DFT results

Within r²SCAN, the In–Sc exchange defect in antiperovskite Sc₃InN (Pm3̄m) (charge: 0) is found to have a defect formation energy E_form of a closely spaced antisite pair of 5.57 eV.

BN (R3m) was studied in r2SCAN+rVV10, where its exfoliation energy equals 22.1 meV Å⁻², its exfoliation energy per atom equals 60 meV per atom, its ionisation energy I of the free-standing layer equals 6.04 eV and its monolayer electron affinity χ equals 0.84 eV.

Within r²SCAN, the (110) surface of NdMnB4 (Pbam) (ending in NdB over B) is found to have a specific surface energy of 2.41 J/m².

Within r2SCAN+rVV10 with HSE06 band edges, a Ba dopant on a Cs site in CsErZnSe₃ (Cmcm) (at the chemical potential limit most favorable to the defect) is found to have a ΔHf (EF = E_VBM + Eg/2) of 0.53 eV.